crystal & space group & system & method & ΔE_sub [eV] \\
\hline
tetragonal ZrRhAl₂ intermetallic & P4/mmm, tetragonal & indium-on-aluminum substitution, 1-in-16 replacement & DFT-PBEsol & 1.0 \\